compound & symmetry & case & method & remark & ΔE_B(Rh 3d) relative to Rh_i (q = -1) [eV] & final-state component of the Rh 3d CLS (vs. Rh_i with q = -1) [eV] \\
\hline
wurtzite GaN & P63mc & Rh on Ga's site, charge +2, atom: Rh with 4 N at 1.92 to 1.95 Å, part of the defect & r2SCAN ΔSCF & such values missed their lab check, which had only other elements; less sure, as charge may have moved towards the hole & 5.84 & -0.48 \\